DFT results

Crystal, Symmetry, Case, Theory, Remark, Result
NiAs-type nickel antimonide, -, -, BEEF-vdW, -, density of electronic states g(E) within roughly 0.2 eV on either side of the Fermi level 0.570 states/eV per atom; average Fermi velocity 6.309 10⁵ m/s
Ga2SSe2, Imm2, -, PET-MAD-S 1.6+D3(BJ) (machine-learned potential), -, E_form -0.77 eV atom⁻¹
Rb2Ag2SeTe, P-6m2, -, r2SCAN meta-GGA, without LO-TO splitting, highest optical phonon frequency at Γ 155 cm^-1
TiHfC2, R-3m, on the lattice of TiVC2, DFT (PBEsol), -, (ρλ)_c 20.94 10⁻¹⁶ Ω m²
Li2Sr2PBi, P-6m2, -, HSE06 hybrid DFT, -, theoretical Eg 1.41 eV
Mg2SnGeAs4, I-4, -, DFT (PBEsol), -, stiffness matrix element C33 67.99 GPa; stiffness matrix element C44 32.89 GPa; highest Gamma-point phonon wavenumber of the calculated cell 291.4 cm^-1; Voigt-Reuss-Hill Poisson ratio ν_VRH 0.312; longitudinal wave speed cL in a polycrystal 4.432 km/s; polycrystalline shear wave velocity 2.315 km/s
CoIn2, P4/mmm, -, BEEF-vdW, -, bulk elastic modulus 81 GPa
K2AgSbO4, I-4, -1% biaxial strain in the (001) plane, r2SCAN meta-GGA, doubtful, average ε∞ 3.314; direction-averaged n(0) 1.820